Simulation summary

We ran the study of adsorption in HSE06+D4 (starting from r2SCAN's structures) on the CoTmB(001) surface (space group P4/nmm, #129) and found that its adsorption energy of H by HSE06+D4 is -0.84 eV, its adsorption energy of N by HSE06+D4 is -2.69 eV and its adsorption energy of H less that of N by HSE06+D4 is 1.85 eV.

We ran r2SCAN+rVV10 on BiSm2O2 (space group I4/mmm, #139) and found that its lowest plasma frequency of any direction is 0.25 eV, its highest plasma frequency of any direction is 5.61 eV, its plasma frequency along a is 5.61 eV, its plasma frequency along b is 5.61 eV, its plasma frequency along c is 0.25 eV and its root-mean-square Fermi velocity is 11.61 10⁵ m/s.

We ran r2SCAN on Co4Al3Sn (space group R-3m) and found that its shear modulus is 103 GPa and its Young's modulus is 258 GPa.

We ran r2SCAN on the (100) surface of Mg2Ir5SiB2 (space group P4/mbm) and found that its surface energy is 2.31 J/m2.

We ran r2SCAN on the MoCsN2(001) surface (space group Pbcm, #57) and found that its surface energy is 0.66 J/m2.

We ran r2SCAN on Mo5HgB4 (space group Pmmm) and found that its density is 10.02 g/cm³, its energy above competing phases is 146 meV/atom, its cohesive energy is 5.59 eV/atom and its states at Fermi level is 0.37 per eV per atom.

When Rh4NaAs12 (space group Im-3, #204) is calculated with r2SCAN+rVV10, the bulk modulus is 127 GPa.

When Zn2Zr4N (space group Fd-3m, #227) is calculated with r2SCAN, the density is 7.03 g/cm³, the energy above competing phases is 28 meV/atom, the cohesive energy is 5.14 eV/atom and the states at Fermi level is 0.73 per eV per atom.

We ran r2SCAN on Al2ZnRh3 (space group P-3m1, #164) and found that its volume is 13.2 Å³/atom.

When the (102) surface of CdGaAlTe4 (space group I-4) is calculated with r2SCAN+rVV10, the surface energy is 0.53 J/m2.

We ran r2SCAN+U ΔSCF, scaled to measurement on SrHfO3 (space group R-3) and found that its estimated energy of Ce³⁺'s lowest 4f-5d absorption is 3.62 eV.

We ran PBEsol on the Mo3RbS3(10-10) surface (space group P63/m, #176) and found that its surface energy is 0.16 J/m2.